Simulation summary

Compound	Symmetry	Method	Result	measured
Cr2O3	Pbcn	r²SCAN+U	ΔH_f -2.33 eV per atom	Cr2O3 (trigonal, R-3c): formation enthalpy = -1140 kJ/mol (298 K)
As3 In2 Na2	C2/m, No. 12	r²SCAN+rVV10	Bader partial charge averaged over Na sites 0.84 e; Bader partial charge averaged over In sites 0.68 e; Bader partial charge averaged over As sites -1.01 e	-
Ir2 Mg1 Sn1	P4/mmm, No. 123	DFT-r2SCAN	ħω_p (intraband, unscreened) 4.29 eV; smallest eigenvalue of the unscreened plasma frequency tensor 3.82 eV; position of the lowest plasmon resonance 17.79 eV; solar absorptivity of the opaque material 45 %; light transmittance τ_v of a 10 nm layer 28 %; hyperbolic spectral bandwidth Δ(ħω) 0.00 eV	-
NaBiP4O12	P21/c	DFT-r2SCAN	occupation n_6s per Bi atom 1.9; band center ε_6s − E_VBM of occupied Bi states -7.13 eV; occupation n_6p per Bi atom 1.1; band center ε_6p − E_VBM of occupied Bi states -4.61 eV; occupation n_3p per P atom 1.1; band center ε_3p − E_VBM of occupied P states -5.63 eV	-